Calculated properties

Hf5ZrAl2N2 (Cm, #8) by r2SCAN meta-GGA → density of states within about 0.4 eV of the Fermi level 0.453 states/eV per atom
NaCl-type HfC, neutral point defect C_i, 32-atom cell by DFT (PBEsol) → density of states within about 0.4 eV of the Fermi level 0.158 states/eV per atom
Si7C (P-43m, #215), neutral point defect Si_C, 32-atom cell by GFN1-xTB (tight binding) → density of states within about 0.4 eV of the Fermi level 0.128 states/eV per atom
NiAuSn6Bi2 (C2, #5), point defect In_Sn (site 1 of 3), 16.7% In by optB86b-vdW → density of states within about 0.4 eV of the Fermi level 0.454 states/eV per atom
MoTe2 (P21/m) by PBE+D3(BJ) → density of states within about 0.4 eV of the Fermi level 0.366 states/eV per atom
HfTi2N3 (P-3m1), Zr substituting for Ti, 1 in 8 by DFT (PBEsol) → density of states within about 0.4 eV of the Fermi level 0.357 states/eV per atom
WN (P6_3/mmc, #194), neutral point defect v_W (site 2 of 2), 32-atom cell by vdW-DF → density of states within about 0.4 eV of the Fermi level 0.318 states/eV per atom
LaCu2Si2 (I4/mmm), As substituting for Si, 1 in 10 by DFT (PBEsol) → density of states within about 0.4 eV of the Fermi level 0.242 states/eV per atom
rock-salt ScS (Fm-3m, #225) by r2SCAN meta-GGA → density of states within about 0.4 eV of the Fermi level 0.528 states/eV per atom
LaMg4Si3 (P4/mmm, #123), point defect Ge_Si (8-fold site), 1 in 12 by DFT (PBEsol) → density of states within about 0.4 eV of the Fermi level 0.317 states/eV per atom
TiTaMo2 (Fm-3m, #225) by DFT (PBEsol) → density of states within about 0.4 eV of the Fermi level 1.078 states/eV per atom
SnPb2Si (P3m1) by DFT-LDA → density of states within about 0.4 eV of the Fermi level 0.232 states/eV per atom, energy of mixing from SnSi3 and SnPb3 in the P3m1 structure 128.9 meV/atom
Ti3CN2 (Immm, #71) by DFT (PBEsol) → density of states within about 0.4 eV of the Fermi level 0.344 states/eV per atom, Drude plasma energy (mean over directions) 6.378 eV, resistivity times mean free path, ρλ (mean over directions) 7.944 10⁻¹⁶ Ω m², energy of mixing from TiN and TiC in the Fm-3m structure -29.19 meV/atom
TiTaSi4 (P2_1/m, #11) by rSCAN → density of states within about 0.4 eV of the Fermi level 0.392 states/eV per atom
Hf2Nb2CN3 (Pm), Pb substituting for Nb (next to 2 C and 4 N), 1 in 8 by DFT (PBEsol) → density of states within about 0.4 eV of the Fermi level 0.260 states/eV per atom
WGe2SiO8 (Cmm2, #35), neutral point defect v_O (site 2 of 4), 24-atom cell by DFT (PBEsol) → density of states within about 0.4 eV of the Fermi level 0.182 states/eV per atom
Hf3Ge2 (P4/mbm, #127), point defect As_Ge, 1 in 12 by LAK → density of states within about 0.4 eV of the Fermi level 0.513 states/eV per atom
Pb2Ti2P3F3 (P2/m, #10) by DFT-LDA → density of states within about 0.4 eV of the Fermi level 0.473 states/eV per atom
HfTaNbC3 (Imm2, #44), neutral point defect Nb_Hf, 30-atom cell by r2SCAN+D3(BJ)+SOC → density of states within about 0.4 eV of the Fermi level 0.287 states/eV per atom
NbWSSe3 (P3m1, #156), point defect As_Se (site 3 of 6), 16.7% As by r2SCAN meta-GGA → density of states within about 0.4 eV of the Fermi level 0.564 states/eV per atom
calcite-type FeBO3 (R-3c), Si substituting for B, 25% Si by vdW-DF-C09 (remark: not the ground state) → density of states within about 0.4 eV of the Fermi level 0.525 states/eV per atom, spin polarisation near the Fermi level -77.84 %, net spin moment of the cell 18.91 μB, largest spin moment on one atom 3.987 μB
Nb2C (P-3m1), S substituting for C, 11.1% S by DFT (PBE) → density of states within about 0.4 eV of the Fermi level 0.495 states/eV per atom
W2MoVS8 (Pmm2, #25) by PBE+D3(BJ) → density of states within about 0.4 eV of the Fermi level 0.243 states/eV per atom
Ag, point defect Li_Ag, 12.5% Li by DFT (PBE) → density of states within about 0.4 eV of the Fermi level 0.302 states/eV per atom